Computed values

1. amorphous InGaZnO4, O atom (bonded to 3 Ga; 3.78 Å from the defect) at interstitial H (charge -1; as H on metal; nearest metals In at 2.1 Å, In at 2.1 Å, Zn at 2.7 Å, Ga at 2.7 Å and In at 2.7 Å): DFT (r2SCAN) (remark: not checked against measurements; a learned potential made the glass; usually not the lowest form at this charge; without the cell's charged background, about 0.2 eV higher per unit of positive charge; with the core hole its sign may differ) initial-state O 1s core-level binding energy shift relative to the O average in the defect-free film 0.01 eV, initial-state ΔBE(O 1s) vs. the same atom without the defect -0.07 eV
2. bare Rh(111), HfCl4 adsorbed, 0.99 nm² cell: r2SCAN+rVV10 (remark: r2SCAN+rVV10's magnetism here may be an artefact) non-dissociative adsorption energy (negative if bound) -2.68 eV